- tantalum oxide Ta2O5 (space group Pmm2): DFT-r2SCAN calculated bandgap energy 2.52 eV [experimental value: Ta2O5 (phase not stated): band gap 3.9 eV]